Simulation summary

With WC, we obtain for FeMn (Pm-3m) a bulk elastic modulus of 257 GPa. With PBE+U, we obtain for ZrPbLa2O6 (R-3) an average electron effective mass of 1.85 m₀. Calculations on YGaAl2N4 (P-42m) (-1% uniaxial strain along [001]) with PET-OMAD-S (machine-learned potential) yield a volume of 12.4 Å³/atom. Calculations on NbBGe2 (R3m) (at 10 GPa) with SevenNet-0 (machine-learned potential) yield a volume of 14.4 Å³/atom. With WC, we obtain for Ru7B3 (P63mc) (+2% equibiaxial strain in (10-10)) a density of electronic states g(E) within roughly 0.4 eV on either side of the Fermi level of 0.916 states/eV per atom. Calculations on Ge2SbGaS5 (P3m1) with HSE06 yield a calculated band-gap energy of 0.59 eV. With PET-OMat-S (machine-learned potential), we obtain for Nb4CN3 (Pm-3m) (remark: without LO-TO splitting) a highest-frequency Γ mode without LO–TO splitting of 506 cm-1. With PBE0@PBE, we obtain for ZnHgMg2Se4 (Cm) a calculated minimum direct band gap of 2.625 eV.